Simulation summary

Crystal & Space group & Case & Method & Mean Fermi velocity [×10⁵ m/s] \\
\hline
HgSr & Pm-3m & at the r2SCAN equilibrium geometry & PBEsol & 7.72 \\
orthorhombic CuS & - & r²SCAN geometry, a < b < c setting & r²SCAN & 5.24 \\
SrCd2Ga2 & I4/mmm & r2SCAN structure & r²SCAN+SOC & 9.64 \\
HgPd5P & P4/mmm & at the r2SCAN equilibrium geometry & r²SCAN & 6.62 \\
L21 GaCu2Sc & - & at the r2SCAN equilibrium geometry & LAK & 6.79 \\
h-RuZrP & P-62m & at the r2SCAN equilibrium geometry & PBEsol & 2.63 \\
Y5Al3C4 & P4/mbm & r2SCAN structure & r²SCAN+SOC & 3.25 \\
MgZn2-type Au2K & - & at the r2SCAN equilibrium geometry & HSE06 & 10.7 \\